With PBEsol on r2SCAN geometries, we obtain for an extra Pb atom in fluorosilicate glass (SiOF) with 7% F (mean over cells' lowest sites) (remark: not checked against measurements; the glass is a bond-switching model) a transition level above valence band (+2/+1) of 2.34 eV and a transition level above valence band (+1/0) of 4.10 eV.
Calculations on a W substitutional on Hf (W_{Hf}) in baddeleyite-type HfO2 (charge -2, spin 1, about C1 symmetry, nucleus: O with 3 Hf at 2.14 to 2.20 Å and 1 W at 2.36 Å, 2.36 Å from the atom with the most spin) with HSE06 hybrid DFT (remark: this charge is never the stable one) yield a net p spin on the atom (in its PAW sphere) of 0.011 electrons.
With B3LYP-D4/C-PCM, we obtain for Ge-Ge bond cleavage in Ge(GeH3)2(OH)-GeH3 (a cluster model of germanium) by HF2⁻ in aqueous solution (with 3 extra water molecules treated explicitly, 1 mol L⁻¹ etchant, direct pathway involving no adduct) (remark: this method missed its lab check; ωB97M-V's barriers for Ge and SiGe are far above those from measured etch rates) a Gibbs energy rise at 25 °C (between the two points that set ωB97M-V's barrier) of 135.8 kJ/mol.
With r2SCAN meta-GGA, we obtain for an O atom (bonded to 4 Zn; 3.50 Å from the defect) at an O vacancy (charge +2; the missing O was bonded to 1 In, 1 Ga and 2 Zn; nearest metals Zn at 1.6 Å, In at 2.3 Å, Zn at 2.3 Å, Ga at 2.7 Å and In at 3.4 Å) in a-InGaZnO4 (cooling rate 270 K/ps) (remark: not checked against measurements; a learned potential made the glass; without the cell's charged background, about 0.2 eV higher per unit of positive charge; with the core hole its sign may differ) an initial-state O 1s binding-energy shift (relative to its element's mean in the defect-free film) of -0.06 eV and an initial-state O 1s binding-energy shift (relative to the same atom without the defect) of -0.50 eV.